We ran DFT-r2SCAN on BeO12W6 (space group P1) and found that its elastic shear modulus is 78 GPa and its tensile modulus is 196 GPa.
We ran DFT-r2SCAN on Ni2TiZr3 (space group Fd-3m) and found that its ρ_calc is 6.96 g/cc, its E_hull (compound itself excluded from the hull) is 58 meV atom⁻¹, its atomization energy per atom is 5.43 eV per atom and its D(EF) is 1.28 per eV per atom.
We ran r²SCAN+rVV10 on a (001) slab of Br5LaTl2 (space group Pnma) and found that its specific surface energy is 0.28 J m-2.
When NaLiSb2Se4 (space group R-3m) is calculated with DFT-r2SCAN, the ΔEf is -0.71 eV per atom.
We ran DFT-r2SCAN on Hf2N6NbTi3 (space group C2/m) and found that its cell volume per atom is 10.4 Å^3/atom.
We ran HSE06, with r²SCAN's spin-orbit correction on As4Ge2MgZn (space group I-4) (wavelength: 630, thickness: 500, diameter: 5, bias: 0, gap: HSE06, bands: semilocal) and found that its calculated bandgap of the photodiode absorber is 1.09 eV.
When BSe3W (space group R-3m) is calculated with DFT-r2SCAN, the ε_elec from r2SCAN is 9.97.
We ran r²SCAN, at 0 K, by one route on CaZn3O4 (space group Pmn21) and found that its spontaneous electric polarisation (Ps) is 74.5 μC/cm2.